First-principles data

formula  space group  functional  remark  B0 [GPa]
triclinic TaNb2Ru3Ni3Cu3  No. 2  SevenNet-0 (machine-learned potential)  doubtful: it relaxed to a cell whose proportions differ from the given one's by over 8%  185
orthorhombic GaAl4N5  No. 44  GGA-PBEsol  -  198
tetragonal SrPdAl3  No. 107  GGA-PBEsol  -  74
AlTaSe4  P2/c  GGA-PBEsol  -  67
tetragonal RuPdNi2  No. 123  HSE  doubtful: a missing or small moment may come from starting with too little spin, or none  233
cubic Na2CdPb  No. 216  PET-OMAD-S (machine-learned potential)  -  26
TaNbCN  P-3m1  PET-MAD-S 1.6 (machine-learned potential)  -  242
tetragonal GaB2N2P  No. 119  GGA-PBEsol  -  214
trigonal GaSc2In3N6  No. 156  GGA-PBEsol  -  196
monoclinic Cu2Ni2AgAuIn4  No. 8  PET-OMat-S (machine-learned potential)  -  88
monoclinic Pt6Cd3Ag  No. 6  r²SCAN  -  184
monoclinic PbSiS2Se2  No. 5  DFT-LDA  doubtful: it relaxed to a cell whose proportions differ from the given one's by over 8%  23